Computed values

* ZrTi4N2 in R-3m, neutral Ti vacancy (site 1 of 2), 28-atom cell: r²SCAN density of states within about 0.4 eV of the Fermi level 0.805 states/eV per atom
* Cs4LiAg3Ti2Te8 in C2: LDA (remark: doubtful: it includes the strain energy of another functional's geometry) energy of mixing from Cs2Li2TiTe4 and Cs2Ag2TiTe4 in the C222 structure 0.031 meV/atom
* MnPd4Cu4, thin film exposing the (110) face, around 11 Å in thickness, indices relative to the ordered structure's axes, outermost Cu exchanged for Zn: PBEsol calculated band gap 0.00 eV
* Ta2WO6 in P4_2/mnm, (001) face, film thickness 8.5 Å: HSE06 density of states within about 0.2 eV of the Fermi level 0.435 states/eV per atom
* ordered In0.5Ga0.5As in Pmc2_1, (010) face, film thickness 14.4 Å: HSE06 surface energy 0.53 J/m²
* LaCu2InO4 in P-3m1, (11-20) surface, 3.6 Å film: PBEsol ionization potential 4.42 eV
* MnSn in P6/mmm, (10-11) face, film thickness 10.6 Å: r²SCAN net magnetic moment 1.63 μB per atom
* Nb5Te4 in I4/m, Nb-site Ga (12-fold site), substitution level 1/25: HISS density of states within about 0.4 eV of the Fermi level 0.223 states/eV per atom
* LaScNi2Ga2 in P-3m1, (11-20) face, film thickness 8.5 Å: GAM work function 3.47 eV
* FeOs3In12 in Amm2: HSE06 onset of strong absorption (10 per μm) 1.459 eV, reflectance at 589 nm 43.50 %, refractive index at 589 nm 4.534, extinction coefficient at 589 nm 1.215, refractive index at 193 nm 1.163, extinction coefficient at 193 nm 2.840
* PbNbF6 in Fm-3m, Nb-site Bi, substitution level 1/4: BEEF-vdW density of states within about 0.4 eV of the Fermi level 0.755 states/eV per atom
* ordered Cd0.25Hg0.75Se0.5Te0.5 in R3m, (11-20) face, film thickness 11.2 Å: HSE12 electron affinity 4.33 eV